Calculations on Ni₈As₂P (No. 12) with MACE-MPA-0 (machine-learned potential) yield a volume of 11.7 Å³ per atom.
Calculations on CdO (Fm-3m) with HSE06 yield a calculated band gap of 0.88 eV. When it is measured, the band gap is 0.8 eV (rock-salt, 298 K, indirect).
With PBEsol, we obtain for RhCo₂Nb₃ (No. 8) (pressure: 3 GPa) a calculated band gap of 0.00 eV.
With evGW0@r2SCAN, we obtain for HfCdCu₂Se₄ (No. 39) a calculated band gap of 0.64 eV.